When SiH₂Cl₂ adsorbed on fluorinated wurtzite ZnO(0001), with 5.6 bridging F per nm² (coverage 0.92 per nm², intact) is calculated with RPBE-D3//r2SCAN+rVV10 (remark: not checked against measurements; the slab has an unscreened polarization field; at best metastable, as a reacted form is lower in r2SCAN+rVV10; a bond of the surface opens), the energy of adsorption, negative when adsorption is favorable is -0.90 eV.
When a substitutional nickel impurity at the yttrium site in C-type yttria (charge 0, spin 1/2, on the Y site with 6 O at a mean 2.28 Å, about Ci symmetry, nucleus: Y with 6 O at 2.24 to 2.33 Å, 3.96 Å from the atom with the most spin, mean of 2 alike) is calculated with r2SCAN on HSE06 geometries, the spin-up minus spin-down electron count in the atom's Voronoi cell is 0.000 electrons.
We ran r2SCAN + Landauer transport on Mg at the (11-21)[1-100] symmetric tilt grain boundary in hcp Ru (substituting for Ru, 1.19 solute atoms per nm²) (remark: this method missed its lab check on pure metals' clean boundaries; may not be converged) and found that its change in specific resistance relative to the clean grain boundary is 0.108 fΩ m², its RA product is 0.505 fΩ m², its ⟨R⟩, average electron reflection probability is 44.1 % and its Landauer G/A is 0.8748 ×10¹⁵ S/m².
We ran r2SCAN on vacancy-mediated migration of manganese in niobium nitride in P-6m2 (on Nb's site, paired with a vacancy of Nb) (remark: this method missed its lab check) and found that its E_a for diffusion at constant c_v is 2.33 eV.
When an O atom (bonded to 1 In and 2 Ga; 2.72 Å from the defect) at an O vacancy (charge 0; the missing O was bonded to 1 In, 1 Ga and 1 Zn; nearest metals In at 1.8 Å, Ga at 2.0 Å, Zn at 2.2 Å, In at 3.3 Å and In at 3.5 Å) in amorphous In-Ga-Zn oxide (In:Ga:Zn = 2:3:1) is calculated with HSE06 on r2SCAN geometries (remark: such values missed their lab check; a learned potential made the glass; includes a lasting rearrangement of the glass), the nuclear quadrupole coupling constant C_Q of ¹⁷O is 5.50 MHz.
We ran ωB97M-V/SMD//B3LYP-D4 on transition state 3 of H₃O⁺-promoted hydrolytic cleavage of the Si-N bond in the SiBN model cluster SiF₃-NHBH₂, aqueous (3 further explicit waters, etchant at 1 mol/L, associative path; at this point: H transfer) and found that its Si-N Wiberg bond order (bond to the leaving group) is 0.55, its net atomic charge of the silicon centre from intrinsic atomic orbitals is 1.96 e and its IAO atomic charge on the departing N atom is -0.93 e.
We ran harmonic transition-state theory on r2SCAN+rVV10//rev-vdW-DF2 on the reaction Hf(MeCp)* → Hf* + (MeCp)* on Si-terminated HfSi(210) (axes b < c < a) (remark: the same calculation in rev-vdW-DF2 missed its lab check on barriers; a much lower path may exist) and found that its base-10 logarithm of the forward reaction rate constant in s⁻¹ at 200 °C is -11.3, its base-10 logarithm of the forward reaction rate constant in s⁻¹ at 300 °C is -7.1, its base-10 logarithm of the forward reaction rate constant in s⁻¹ at 400 °C is -4.1 and its log10 of the reverse rate constant in s⁻¹ at 300 °C, per site at unit coverages is 9.5.
We ran DD-RSH-CAM on a substitutional selenium impurity at the oxygen site in PZT 50/50 in R3m (on the 9b site with 1 Ti + 1 Zr neighbours at a mean 2.05 Å) (remark: a lower state may be missing; a further charge may be stable) and found that its highest thermodynamically stable charge state is 6 e and its minimum stable charge q_min is 0.00 e.